When Pt₂Au₃ (R3̄m, No. 166) ((0001) biaxial strain, ε = -1%) is calculated with GGA-PBEsol, the V/N is 16.0 Å³ per atom.
When PtF4 (Fdd2) is calculated with rev-vdW-DF2, the calculated lowest direct bandgap is 1.336 eV.